First-principles data

antifluorite Li2Te, -1.5% biaxial strain in (001), no Poisson relaxation by r²SCAN → mean nearest-neighbour distance 2.792 Å, minimum first-shell distance around Li 2.792 Å, d_max from Li to its first coordination shell 2.792 Å
YAl2N3 (space group Cmc21), on the lattice of InAl2N3 by r²SCAN → mean nearest-neighbour distance 1.916 Å, average of the 4 shortest interatomic distances from the Y site 2.282 Å